LDA predicts that the (10-12) surface of HgSc2Hf2N3 (P63/mmc) has a work function of 3.65 eV.
HSE06 predicts that La5LuYSc3Al5SiO23N (C2) has a calculated band gap E<sub>g</sub> of 3.54 eV.
r2SCAN predicts that orthorhombic Zr<sub>2</sub>AuGa (No. 38) has a modulus of rigidity of 44 GPa and a Young's modulus of elasticity of 118 GPa.
r2SCAN predicts that the (10-13) surface of ZrPb2 (P6222) (remark: perhaps lowered by a distortion) has an E<sub>surf</sub> of 0.83 J/m2.
r2SCAN predicts that cubic Mg<sub>4</sub>Al<sub>6</sub>OS<sub>12</sub> (No. 217) has a modulus of rigidity of 24 GPa and a Young's modulus of elasticity of 64 GPa.
r2SCAN predicts that tetragonal Ti<sub>3</sub>Ru<sub>2</sub>Pb<sub>2</sub> (No. 139) (remark: the magnetic order is undecided) has a largest atomic magnetic moment of 0.47 μB, a saturation magnetisation μ_0M_s of 0.12 T, a magnitude of the spin polarization at the Fermi level of 6 % and an energetic preference for ferromagnetism over the lowest-lying alternative ordering of 1 meV per magnetic atom.
r2SCAN gives the (010) surface of orthorhombic Ru<sub>2</sub>Nb<sub>3</sub>O<sub>10</sub> (No. 33) an E<sub>surf</sub> of 1.66 J/m2.
r2SCAN predicts that triclinic Y<sub>9</sub>Hf<sub>10</sub>N<sub>20</sub> (No. 2) has a formation energy from the elements of -1.92 eV/atom.
r2SCAN gives Zr2AuC (P63/mmc) a modulus of rigidity of 54 GPa and a Young's modulus of elasticity of 145 GPa.
r2SCAN predicts that orthorhombic Pt<sub>4</sub>Cu<sub>2</sub>ZnAl (No. 65) has a net magnetic moment μ of 0.00 μB per atom.
r2SCAN gives the (130) surface of tetragonal YCr<sub>4</sub>C<sub>4</sub> (No. 87) (remark: on (130), with the saddle 0.10 eV below the gas) a kinetic barrier to dissociative adsorption of NH<sub>3</sub> gas with the r2SCAN meta-GGA of 0.00 eV.
r2SCAN gives the (010) surface of BiIn2O3F3 (P21/c) an E<sub>surf</sub> of 0.56 J/m2.